{"compound": "MgZnO₂ (Pmc21) with 6.25% of the Mg sites occupied by Ge (1.3×10²¹ cm⁻³)", "system": "ordered alloy, periodic dopants in charge state q = 0, undoped lattice parameters from r2SCAN, w/o SOC", "method": "r2SCAN meta-GGA", "remark": "not checked against measurements; the valence band edge is ill-defined", "calculated Ge s gap-level centroid, E − E_VBM [eV]": 1.43, "calculated bottom of the Ge s level in the gap, above the valence band edge [eV]": 1.25, "calculated upper limit of the Ge s impurity level in the bandgap, referenced to the VBM [eV]": 1.46, "f_occ of the Ge s in-gap level [%]": 100, "share on Ge of the Ge s level in the gap [%]": 29}